Computed values

Compound, Symmetry, Functional, Calculated band gap [eV]
Zn5S2Se2Te, No. 160, HSE, 1.2